Cs₂CuMnI₅Cl (space group Fmm2, orthorhombic), moments aligned ↑↑↓ by PBEsol → net magnetic moment μ 0.13 Bohr magnetons per atom
Co₅Ga₃ (space group Cmmm, orthorhombic) by PBEsol → net magnetic moment μ 0.52 Bohr magnetons per atom
VPbO₂ (space group R3̄m, rhombohedral) by r2SCAN → net magnetic moment μ 0.46 Bohr magnetons per atom
CrPt₄AuP (space group P4/mmm, tetragonal) by BEEF-vdW → net magnetic moment μ 0.56 Bohr magnetons per atom